Si(111), with one H on each top Si atom, etch step (*Si)GeBr3 + HCl(g) → *SiH + GeBr3Cl(g) (HCl breaking the last Ge-Si back bond), 1.15 nm² cell / r2SCAN+rVV10 / Ge-Cl distance at the transition state (a bond that the reaction forms) 2.60 Å / Si-H distance at the transition state (a bond that the reaction forms) 1.81 Å / scissile Cl–H bond length in the transition structure 1.79 Å / scissile Ge–Si bond length in the transition structure 2.93 Å / lower bound on the imaginary frequency of the transition state 929 cm-1
Si₀.₅Ge₀.₅(100)-2×1 capped with one Cl per dimer atom, etch step (*Si)2GeCl2 + Cl2(g) → (*Si)GeCl3 + *SiCl (Cl2 breaking the Ge-Si back bond; once the site has reacted with 1 Cl2), site with one Ge atom initially bonded to two Cl (2.14, 2.24 Å) and two Si (2.37, 2.46 Å), 1.22 nm² surface cell / r2SCAN+rVV10 (remark: includes the strain of a crowded layer; one random arrangement of the alloy) / Ge-Cl separation at the saddle point (bond formed in the reaction) 4.43 Å / Si-Cl separation at the saddle point (bond formed in the reaction) 2.99 Å / Cl-Cl interatomic distance at the saddle point, a bond the reaction breaks 2.09 Å / Ge-Si separation at the saddle point (bond broken in the reaction) 2.72 Å / lower bound on the imaginary frequency of the transition state 46 cm-1